Calculated properties

Formula, Space group, Functional, Rigidity modulus [GPa], Young modulus [GPa], Poisson ratio (ν), Mass density [g cm⁻³], Bulk modulus (K) [GPa], Universal anisotropy
tetragonal Eu₂MnSi₂O₇, P-42₁m, r²SCAN+U, 36.5, 96.7, 0.32, 5.15, 90.9, 0.16